First-principles data

Calculations on the V_O–Cu_Zn pair in ZnO (charge 0, spin 1/2, about Cs symmetry, nucleus: Zn with 3 O at 2.00 to 2.01 Å, 2.99 Å from the atom with the most spin) with hybrid DFT (HSE06) (remark: this charge is never the stable one) yield a C_Q(⁶⁷Zn) of 4.88 MHz, an asymmetry parameter of the electric-field-gradient (EFG) tensor of 0.30, a net spin within the atom's Voronoi cell of 0.000 electrons and a l = 0 projected spin population in the atom's PAW sphere of -0.001 electrons.
With DD-PBE0 on HSE06 geometries, we obtain for the Zn_Al–Hf_Al pair in AlN (charge -1, spin 1/2, about Cs symmetry, nucleus: Zn with 4 N at 2.00 to 2.05 Å, part of the defect, 3.05 Å from the atom with the most spin) (remark: the sign means little, as η is near 1) a C_Q(⁶⁷Zn) of -8.04 MHz.
With r2SCAN on HSE06 geometries, we obtain for the W_In–Mg_Zn pair in ZnGaInO4 [P2/m, No. 10] (Ga and Zn ordered in rows, charge +2, spin 1/2, on the In site with 6 O at a mean 2.19 Å, about C1 symmetry, nucleus: Zn with 4 O at 1.96 to 2.06 Å, 3.57 Å from the atom with the most spin) (remark: sensitive to the k-mesh) a C_Q(⁶⁷Zn) of 9.54 MHz and a net spin within the atom's Voronoi cell of 0.002 electrons.
With DD-PBE0 on HSE06 geometries, we obtain for the Zn_Ga–Zn_Ga pair in GaP (charge -1, spin 1/2, about C2v symmetry, nucleus: Zn with 4 P at 2.35 to 2.39 Å, part of the defect, 2.39 Å from the atom with the most spin, mean of 2 alike) (remark: probably depends on the cell's size) a C_Q(⁶⁷Zn) of 9.62 MHz and a net spin within the atom's Voronoi cell of 0.031 electrons.
Calculations on a Zn_i center in zinc-blende Si0.5Ge0.5 (an ordered alloy, charge +1, spin 1/2, about Td symmetry, nucleus: Zn with 4 Si at 2.50 Å and 6 Ge at 2.83 Å, part of the defect and with the most spin) with r2SCAN on HSE06 geometries yield a C_Q(⁶⁷Zn) of 0.00 MHz and a net spin within the atom's Voronoi cell of 0.209 electrons.
Calculations on the Zn_Ga–Mg_Ga pair in GaN (charge 0, spin 1, about Cs symmetry, nucleus: Zn with 4 N at 1.97 to 2.08 Å, part of the defect, 2.08 Å from the atom with the most spin) with DD-PBE0 on HSE06 geometries (remark: probably depends on the cell's size) yield a C_Q(⁶⁷Zn) of 24.8 MHz and a net spin within the atom's Voronoi cell of 0.055 electrons.